{"compound": "InGeTe3", "space_group": "R-3, no. 148", "system": "(10-17) face", "method": "r2SCAN+rVV10", "surface formation energy [J m-2]": 0.3}
{"compound": "CaMg2As2 (calcium magnesium arsenide)", "space_group": "P-3m1, no. 164", "system": "(0001) face", "method": "r2SCAN+rVV10", "surface formation energy [J m-2]": 0.8}
{"compound": "Mo2O4(P2O7)", "space_group": "Pnma, no. 62", "system": "(001) face", "method": "r2SCAN+U", "surface formation energy [J m-2]": 0.2}
{"compound": "La3InTe6", "space_group": "Cmc21", "system": "(110) surface", "method": "r2SCAN+rVV10", "surface formation energy [J m-2]": 0.5}
{"compound": "Ca-La-Cu compound CaLa2Cu6", "space_group": "P6/mmm, no. 191", "system": "(10-11) face", "method": "r2SCAN", "surface formation energy [J m-2]": 1.1}
{"compound": "SrTa4O11", "space_group": "P6322", "system": "(21-30) surface", "method": "r2SCAN", "surface formation energy [J m-2]": 1.2}
{"compound": "YPt2Si", "space_group": "Pnma", "system": "(211) surface", "method": "r2SCAN", "surface formation energy [J m-2]": 1.4}
{"compound": "MgCdBe2Se4 (magnesium cadmium beryllium selenide)", "space_group": "I-42m, no. 121", "system": "(102) face", "method": "r2SCAN+rVV10", "surface formation energy [J m-2]": 0.5}
{"compound": "Nb-Mn compound NbMn", "space_group": "Pm-3m, no. 221", "system": "(211) face, spin polarisation off", "method": "r2SCAN", "surface formation energy [J m-2]": 3.2}
{"compound": "La-Pd compound LaPd5", "space_group": "P6/mmm, no. 191", "system": "(10-12) face", "method": "PBEsol", "surface formation energy [J m-2]": 1.7}
{"compound": "Cr2AlC MAX phase", "space_group": "P63/mmc", "system": "(0001) surface, no spin", "method": "PBEsol", "surface formation energy [J m-2]": 2.6}
{"compound": "Zn2NiSeO6", "space_group": "R3, no. 146", "system": "(01-15) face", "method": "r2SCAN+U", "surface formation energy [J m-2]": 1.2}
{"compound": "Pr3GaSi3", "space_group": "Imm2", "system": "(112) surface", "method": "r2SCAN", "surface formation energy [J m-2]": 1.0}
{"compound": "Ru3Si (ruthenium silicide)", "space_group": "Fm-3m, no. 225", "system": "(331) face", "method": "r2SCAN", "remark": "perhaps lowered by a distortion", "surface formation energy [J m-2]": 1.9}
{"compound": "Sc3Cu4Ge4", "space_group": "Immm", "system": "(114) surface", "method": "r2SCAN", "surface formation energy [J m-2]": 1.5}
{"compound": "W-Rh compound WRh", "space_group": "Pmma, no. 51", "system": "(111) face", "method": "PBEsol", "surface formation energy [J m-2]": 3.1}
{"compound": "CuCdAlTe3 (copper cadmium aluminum telluride)", "space_group": "Cc, no. 9", "system": "(010) face", "method": "r2SCAN", "surface formation energy [J m-2]": 0.4}
{"compound": "Na4Cu3FeO8", "space_group": "R-3m", "system": "(01-12) surface", "method": "r2SCAN+U", "surface formation energy [J m-2]": 0.7}
{"compound": "CrCoSi (chromium cobalt silicide)", "space_group": "Pnma, no. 62", "system": "(210) face", "method": "r2SCAN", "surface formation energy [J m-2]": 2.3}
{"compound": "CaMgAl3", "space_group": "I-4m2", "system": "(110) surface", "method": "r2SCAN", "surface formation energy [J m-2]": 1.0}
{"compound": "AgZnInTe3 (silver zinc indium telluride)", "space_group": "Cm, no. 8", "system": "(001) face", "method": "r2SCAN+rVV10", "surface formation energy [J m-2]": 0.5}
{"compound": "dizirconium silicide (Zr2Si)", "space_group": "I4/mcm, no. 140", "system": "(211) face", "method": "r2SCAN+rVV10", "surface formation energy [J m-2]": 2.3}
{"compound": "NiAs-type ScTe", "space_group": "P63/mmc", "system": "(10-12) surface", "method": "PBEsol", "surface formation energy [J m-2]": 0.8}
{"compound": "alpha-Sr2CrO4", "system": "(001) face", "method": "r2SCAN", "surface formation energy [J m-2]": 0.7}